Simulation summary

amorphous mixed oxide of indium, gallium and zinc in the atomic proportions 1:4:1, O atom (bonded to 2 In and 1 Ga; 3.01 Å from the defect) at an O vacancy holding one H (charge +1; as H on metal; the missing O was bonded to 1 In and 2 Ga; nearest metals Zn at 2.0 Å, In at 2.3 Å, Ga at 2.7 Å, Ga at 3.1 Å and Ga at 3.4 Å) by r2SCAN (remark: such values missed their lab check; a learned potential made the glass; includes a lasting rearrangement of the glass) → quadrupole coupling C_Q of ¹⁷O 5.39 MHz, field-gradient asymmetry η 0.71
211 MAX phase Ta2AlC, (0001) top surface, current in that plane and perpendicular to [11-20], single crystal with fully diffuse surfaces by r2SCAN + a Boltzmann size-effect model (remark: not checked against measurements; its bulk resistivity comes from a calculation that missed its lab check) → square-wire resistivity at 295 K (5 nm wide) 26.9 μΩ cm, square-wire resistivity at 295 K (10 nm wide) 18.2 μΩ cm, square-wire resistivity at 295 K (20 nm wide) 13.7 μΩ cm
4H-SiC (P63mc) with In on 2.78% of the C sites (1.3×10²¹ cm⁻³), periodic array of neutral dopants, site beside 4 Si (hexagonal), at the undoped r2SCAN lattice, site symmetry 3m, no spin-orbit coupling by r2SCAN (remark: not checked against measurements; another form is close in energy, and other methods may prefer it) → computed mean energy of the minority-spin In p level in the gap (above the valence band edge) 1.60 eV, computed bottom of the minority-spin In p level in the gap (above the valence band edge) 1.12 eV, computed top of the minority-spin In p level in the gap (above the valence band edge) 2.31 eV, filling of the minority-spin In p level in the gap 73 %, share on In of the minority-spin In p level in the gap 32 %
bare Mo(110), N atom (in C10H24MoN3; bonded to 2 C and Mo) of reacted Mo(NtBu)2(NMe2)2 (split into C10H24MoN3 (on Mo) and C2H6N (on Mo)), coverage 0.65 per nm² by r2SCAN+rVV10 (remark: other products may be lower) → shortest bond length N-C 1.44 Å, longest bond length N-C 1.45 Å, bond length N-Mo 1.99 Å, height above the adsorbate-free surface's top heavy atom 3.3 Å
the gas-phase dissociative ionization e⁻ + SiMe3(NMe2) → SiMe3 + NMe2⁺ + 2 e⁻ by PBE0-D3(BJ)//ωB97X-D3(BJ) (remark: not checked against measurements; a ground state's spin is unsure; the ion is taken intact, though it has a lower isomer) → thermochemical threshold energy at 0 K 12.52 eV
bromellite (beryllia), N dopant on an O site, neutral, 1 unpaired electron, 1e20 defects/cm³ by r2SCAN + T-matrix and Boltzmann transport (remark: this method missed its lab check; leaves out scattering by the defect's spin or reorientation) → mean phonon-defect scattering rate from the force-constant change alone (3 THz) 3.6 ns⁻¹, mean phonon-defect scattering rate from the force-constant change alone (4 THz) 14 ns⁻¹, mean phonon-defect scattering rate from the force-constant change alone (6 THz) 98 ns⁻¹, mean phonon-defect scattering rate from the force-constant change alone (8 THz) 140 ns⁻¹, mean phonon-defect scattering rate from the force-constant change alone (12 THz) 69 ns⁻¹, mean phonon-defect scattering rate from the force-constant change alone (16 THz) 57 ns⁻¹
monoclinic zirconium oxide, pair made of a Cl dopant on an O site and an O vacancy, charge +3, on the O site with 3 Zr at 2.05 to 2.16 Å, atom: O with 4 Zr at 2.03 to 2.33 Å, 3.0 Å from the defect by r2SCAN ΔSCF (remark: such values missed their lab check) → core-level O 1s binding-energy shift (relative to the same site in the perfect crystal) 0.95 eV, core-level O 1s binding-energy shift (relative to the mean over O's sites in the perfect crystal) 1.17 eV, initial-state part of the O 1s shift (relative to the same site in the perfect crystal) 0.92 eV, final-state (screening) part of the O 1s shift (relative to the same site in the perfect crystal) 0.03 eV
a-Al2O3 with an areal fluorine density of 7.2×10¹⁴ cm⁻², reaction AlI* + F* + HI(g) → AlI2* + HF(g) at a top Al atom (originally bonded to 2 O and 2 F), 1.11 nm² cell by rev-vdW-DF2//r2SCAN+rVV10 (remark: not checked against measurements; a state may be metastable; one patch of a glass that a learned potential made; the surface is metastable, as it has a lower form) → reaction energy of the ligand's uptake 0.47 eV